Simulation summary

LiCuClBr (Pm), 1 + 1 superlattice by PBEsol => mean distance from Cu to its 4 nearest neighbours 2.372 Å, mean distance from Li to its 4 nearest neighbours 2.413 Å